Computed values

Task: estimate the DFT (r2SCAN) result for SrAgBi [P6_3mc].
Answer: calculated energy band gap 0.0 eV

Task: estimate the hybrid DFT (HSE06) result for HfZrRh2As2 [P-4m2].
Answer: calculated energy band gap 1.5 eV

Q: What does BEEF-vdW give for SO2 [Aea2] (P = 3 GPa)?
A: The calculated energy band gap is 2.6 eV.

Task: estimate the hybrid DFT (HSE06) result for WSiC2 [R3m].
Answer: calculated energy band gap 0.0 eV